First-principles data

MgHg3Se2Te2 (Cmm2) | mBJ | absorption edge at α = 10 μm⁻¹ 2.056 eV | reflectance at 589 nm 30.53 % | real part of the complex refractive index at 589 nm 3.371 | real part of the complex refractive index at 193 nm 2.247 | 193 nm extinction coefficient 1.837
YAlO2S (P4mm, No. 99), -3.6% biaxial strain in the (001) plane, other dimensions held | PBE0 | absorption edge at α = 10 μm⁻¹ 6.274 eV | reflectance at 589 nm 11.70 % | real part of the complex refractive index at 589 nm 2.040 | 589 nm extinction coefficient 0.000 | real part of the complex refractive index at 193 nm 2.822 | 193 nm extinction coefficient 0.311
cubic PbZrO3 (Pm-3m, No. 221) | DFT (PBEsol) | absorption edge at α = 10 μm⁻¹ 3.193 eV | reflectance at 589 nm 24.11 % | real part of the complex refractive index at 589 nm 2.930 | 589 nm extinction coefficient 0.000 | real part of the complex refractive index at 193 nm 2.215 | 193 nm extinction coefficient 2.187 [measured: PbZrO3 (Pbam): refractive index 2.2 (at 589 nm, greatest principal value)]
MgPbHg6Se8 (Pm, No. 6) | HSE06 hybrid DFT | absorption edge at α = 10 μm⁻¹ 2.137 eV | reflectance at 589 nm 28.61 % | real part of the complex refractive index at 589 nm 3.241 | 589 nm extinction coefficient 0.416 | real part of the complex refractive index at 193 nm 2.154 | 193 nm extinction coefficient 1.304
La4GeZrO10 (Amm2) | r2SCAN meta-GGA | absorption edge at α = 10 μm⁻¹ 4.814 eV | reflectance at 589 nm 11.68 % | real part of the complex refractive index at 589 nm 2.039 | 589 nm extinction coefficient 0.000 | real part of the complex refractive index at 193 nm 2.436 | 193 nm extinction coefficient 0.979
In2Ge2O5 (P-3m1) | r2SCAN meta-GGA | absorption edge at α = 10 μm⁻¹ 1.816 eV | reflectance at 589 nm 25.84 % | real part of the complex refractive index at 589 nm 2.921 | 589 nm extinction coefficient 0.616 | real part of the complex refractive index at 193 nm 1.399 | 193 nm extinction coefficient 1.579
4H-SnS2, +2% uniaxial strain along [11-20] | DD-r2SCANH | absorption edge at α = 10 μm⁻¹ 3.439 eV | reflectance at 589 nm 20.99 % | real part of the complex refractive index at 589 nm 2.691 | 589 nm extinction coefficient 0.000 | real part of the complex refractive index at 193 nm 3.243 | 193 nm extinction coefficient 1.627 [measured: unstrained SnS2 (P-3m1): refractive index 2.85 (at 589 nm, middle principal value)]
Cu2ZnSiS4 (Pmn21), -0.75% uniaxial strain along [001] | DFT (PBEsol) | absorption edge at α = 10 μm⁻¹ 2.842 eV | reflectance at 589 nm 27.30 % | real part of the complex refractive index at 589 nm 3.184 | 589 nm extinction coefficient 0.108 | real part of the complex refractive index at 193 nm 2.480 | 193 nm extinction coefficient 1.812
CaPb4S5 (I4/m, No. 87) | r2SCAN meta-GGA | absorption edge at α = 10 μm⁻¹ 2.159 eV | reflectance at 589 nm 36.43 % | real part of the complex refractive index at 589 nm 3.998 | 589 nm extinction coefficient 0.419 | real part of the complex refractive index at 193 nm 1.365 | 193 nm extinction coefficient 1.819
La2AlInO6 (R-3, No. 148) | TASK | absorption edge at α = 10 μm⁻¹ 5.952 eV | reflectance at 589 nm 10.66 % | real part of the complex refractive index at 589 nm 1.970 | 589 nm extinction coefficient 0.000 | real part of the complex refractive index at 193 nm 2.554 | 193 nm extinction coefficient 0.566
BeO (P42/mnm, No. 136) | DD-RSH-CAM | absorption edge at α = 10 μm⁻¹ 11.87 eV | reflectance at 589 nm 4.864 % | real part of the complex refractive index at 589 nm 1.566 | 589 nm extinction coefficient 0.000 | real part of the complex refractive index at 193 nm 1.626 | 193 nm extinction coefficient 0.000 [measured: BeO (hexagonal, P63mc): refractive index 1.719 (293 K)]
Zr2PtS6 (P-31m), +1% biaxial strain in the (0001) plane | r2SCAN+D3(BJ) | absorption edge at α = 10 μm⁻¹ 1.752 eV | reflectance at 589 nm 40.23 % | real part of the complex refractive index at 589 nm 3.821 | 589 nm extinction coefficient 1.527 | real part of the complex refractive index at 193 nm 1.775 | 193 nm extinction coefficient 1.667
AgH4WNS4 (I-4, No. 82) | r2SCAN+D3(BJ) | absorption edge at α = 10 μm⁻¹ 2.172 eV | reflectance at 589 nm 30.29 % | real part of the complex refractive index at 589 nm 3.433 | 589 nm extinction coefficient 0.212 | real part of the complex refractive index at 193 nm 1.820 | 193 nm extinction coefficient 1.133
HgSiS (P3m1, No. 156) | r2SCAN+rVV10 | absorption edge at α = 10 μm⁻¹ 1.186 eV | reflectance at 589 nm 41.81 % | real part of the complex refractive index at 589 nm 3.357 | 589 nm extinction coefficient 2.023 | real part of the complex refractive index at 193 nm 1.643 | 193 nm extinction coefficient 1.913
Aurivillius-phase BaBi2Ta2O9 (I4/mmm, No. 139) | HSE06 hybrid DFT | absorption edge at α = 10 μm⁻¹ 4.897 eV | reflectance at 589 nm 15.75 % | real part of the complex refractive index at 589 nm 2.316 | 589 nm extinction coefficient 0.000 | real part of the complex refractive index at 193 nm 2.883 | 193 nm extinction coefficient 1.405
Sc6TeO12 (R-3, No. 148), at 12 GPa | r2SCAN meta-GGA | absorption edge at α = 10 μm⁻¹ 5.406 eV | reflectance at 589 nm 12.93 % | real part of the complex refractive index at 589 nm 2.123 | 589 nm extinction coefficient 0.000 | real part of the complex refractive index at 193 nm 2.773
MgTe (Fm-3m, No. 225), +1% uniaxial strain along [001], other dimensions held | HSE06 hybrid DFT | absorption edge at α = 10 μm⁻¹ 3.124 eV | reflectance at 589 nm 25.17 % | real part of the complex refractive index at 589 nm 3.014 | 589 nm extinction coefficient 0.000 | real part of the complex refractive index at 193 nm 1.998 | 193 nm extinction coefficient 2.701
Cs2LiAlH6 (Fm-3m) | DSH | absorption edge at α = 10 μm⁻¹ 6.001 eV | reflectance at 589 nm 8.946 % | real part of the complex refractive index at 589 nm 1.853 | 589 nm extinction coefficient 0.000 | real part of the complex refractive index at 193 nm 2.828 | 193 nm extinction coefficient 0.761
Pb3ZnSTe3 (R3m) | DFT (PBEsol) | absorption edge at α = 10 μm⁻¹ 1.609 eV | reflectance at 589 nm 37.25 % | real part of the complex refractive index at 589 nm 3.841 | 589 nm extinction coefficient 1.024 | real part of the complex refractive index at 193 nm 0.992 | 193 nm extinction coefficient 1.808
CsCl-type SrTe (Pm-3m), at 3 GPa | M06-SX | absorption edge at α = 10 μm⁻¹ 2.515 eV | reflectance at 589 nm 23.98 % | real part of the complex refractive index at 589 nm 2.919 | 589 nm extinction coefficient 0.029 | real part of the complex refractive index at 193 nm 2.108 | 193 nm extinction coefficient 2.376 [measured: SrTe (Fm-3m) at ambient pressure: refractive index 2.46 (at 535 nm)]
Al3GaN4 (Pm-3m) | r2SCAN meta-GGA | absorption edge at α = 10 μm⁻¹ 6.068 eV | reflectance at 589 nm 15.71 % | real part of the complex refractive index at 589 nm 2.313 | 589 nm extinction coefficient 0.000 | real part of the complex refractive index at 193 nm 3.089 | 193 nm extinction coefficient 0.278
ScAl6GaN8 (P3m1, No. 156), +3.6% uniaxial strain along [0001], other dimensions held | DD-RSH-CAM | absorption edge at α = 10 μm⁻¹ 5.673 eV | reflectance at 589 nm 11.96 % | real part of the complex refractive index at 589 nm 2.057 | 589 nm extinction coefficient 0.000 | real part of the complex refractive index at 193 nm 2.514 | 193 nm extinction coefficient 0.351
GaSc2N3 (Imm2, No. 44) | HSE06 hybrid DFT | absorption edge at α = 10 μm⁻¹ 4.642 eV | reflectance at 589 nm 17.48 % | real part of the complex refractive index at 589 nm 2.437 | 589 nm extinction coefficient 0.000 | real part of the complex refractive index at 193 nm 2.935 | 193 nm extinction coefficient 1.725
InNbO4 (P2/c), +0.5% uniaxial strain along [010] | HSE06 hybrid DFT | absorption edge at α = 10 μm⁻¹ 5.210 eV | reflectance at 589 nm 13.48 % | real part of the complex refractive index at 589 nm 2.160 | 589 nm extinction coefficient 0.000 | real part of the complex refractive index at 193 nm 2.578 | 193 nm extinction coefficient 1.456
Na4AlGaF10 (C2/m, No. 12), +1.8% shear strain between [100] and [010] | HSE06 hybrid DFT | absorption edge at α = 10 μm⁻¹ 9.273 eV | reflectance at 589 nm 1.808 % | real part of the complex refractive index at 589 nm 1.311 | 589 nm extinction coefficient 0.000 | real part of the complex refractive index at 193 nm 1.363 | 193 nm extinction coefficient 0.000
AuGaOS (P21/c) | mBJ | absorption edge at α = 10 μm⁻¹ 3.690 eV | reflectance at 589 nm 16.13 % | real part of the complex refractive index at 589 nm 2.342 | 589 nm extinction coefficient 0.000 | real part of the complex refractive index at 193 nm 2.017 | 193 nm extinction coefficient 1.455
cinnabar-type HgSe (P3221) | DD-r2SCANH | absorption edge at α = 10 μm⁻¹ 2.642 eV | reflectance at 589 nm 31.60 % | real part of the complex refractive index at 589 nm 3.563 | 589 nm extinction coefficient 0.133 | real part of the complex refractive index at 193 nm 1.202 | 193 nm extinction coefficient 2.044 [measured: HgSe (F-43m): refractive index 3.46 (at 589 nm)]
K2NiF4-type Sr2SnO4 (I4/mmm, No. 139), at 3 GPa | B3LYP | absorption edge at α = 10 μm⁻¹ 6.300 eV | reflectance at 589 nm 8.617 % | real part of the complex refractive index at 589 nm 1.831 | 589 nm extinction coefficient 0.000 | real part of the complex refractive index at 193 nm 2.236 | 193 nm extinction coefficient 0.178
LiBi2NbO6 (R3, No. 146), R3 order with 71% unlike pairs | r2SCAN meta-GGA (remark: doubtful: a label or description may not fit the structure that was computed) | absorption edge at α = 10 μm⁻¹ 3.517 eV | reflectance at 589 nm 19.18 % | real part of the complex refractive index at 589 nm 2.558 | 589 nm extinction coefficient 0.000 | real part of the complex refractive index at 193 nm 2.377 | 193 nm extinction coefficient 1.598
ScGa2YN4 (Pmm2) | MVS | absorption edge at α = 10 μm⁻¹ 3.678 eV | reflectance at 589 nm 19.11 % | real part of the complex refractive index at 589 nm 2.554 | 589 nm extinction coefficient 0.000 | real part of the complex refractive index at 193 nm 2.080 | 193 nm extinction coefficient 1.581
Cs4Sn2Cl4IBr3 (Amm2, No. 38) | HSE06 hybrid DFT (remark: doubtful: the k-mesh, or the interpolation on it, may be too coarse) | absorption edge at α = 10 μm⁻¹ 2.443 eV | reflectance at 589 nm 14.49 % | real part of the complex refractive index at 589 nm 2.229 | 589 nm extinction coefficient 0.017
CaTiNb2O8 (I-4m2, No. 119) | DFT (PBEsol) | absorption edge at α = 10 μm⁻¹ 2.871 eV | reflectance at 589 nm 20.59 % | real part of the complex refractive index at 589 nm 2.662 | 589 nm extinction coefficient 0.010 | real part of the complex refractive index at 193 nm 2.187 | 193 nm extinction coefficient 1.519